{"compound": "titanium zirconium niobium silicide Ti2ZrNbSi8", "space_group": "Cm", "method": "GGA-PBE", "remark": "doubtful: it includes the strain energy of another functional's geometry", "mixing energy relative to TiNbSi4 and TiZrSi4 in the Amm2 structure [meV per atom]": 3.362}